Compound, Symmetry, Theory, Result
PbIBr, P3m1, r2SCAN shifted to the HSE06 gap with spin–orbit coupling, ordinary-ray index of refraction at a wavelength of 589 nm 2.74; refractive index for 589 nm light polarised parallel to the c-axis 2.56
Ba₄PHS₂, Imma, r2SCAN+rVV10 shifted to the HSE06 gap, refractive index na at 589 nm 2.43; refractive index along the b axis at 589 nm 2.52; refractive index for 589 nm light polarised parallel to the c-axis 2.74
NpCoCs₂O₆, I4/mmm, r2SCAN+U shifted to the HSE06 gap, ordinary-ray index of refraction at a wavelength of 589 nm 2.70; refractive index for 589 nm light polarised parallel to the c-axis 2.00
Pd₂Sr₃O₆, C2/c, r2SCAN shifted to the HSE06 gap, refractive index along the b axis at 589 nm 2.25; principal index of refraction at λ = 589 nm with vibration direction 37° from c 2.25; RI at 589 nm (vibration direction 37° from a) 2.46
FeSrF₅, C2/c, r2SCAN+U shifted to the HSE06 gap, refractive index for 589 nm light polarised parallel to the c-axis 1.46; refractive index along the b axis at 589 nm 1.46; refractive index along a* (λ = 589 nm) 1.50
NpBr₄Cl₂, P1̄, r2SCAN+rVV10 shifted to the HSE06 gap, RI at 589 nm (vibration direction 29° from a) 2.91; refractive index for 589 nm light polarised at an angle of 56° to the b-axis 3.01; refractive index at 589 nm for light polarized nearly perpendicular to the ab plane 3.46
Mn₂HgPbCl₈, P2/m, r2SCAN+U+rVV10 shifted to the HSE06 gap, principal index of refraction at λ = 589 nm with vibration direction 43° from c 2.03; refractive index along the b axis at 589 nm 2.04; RI at 589 nm (vibration direction 44° from a) 2.06
Cu₂DyNaF₈, I422, r2SCAN shifted to the HSE06 gap, ordinary-ray index of refraction at a wavelength of 589 nm 1.48; refractive index for 589 nm light polarised parallel to the c-axis 1.51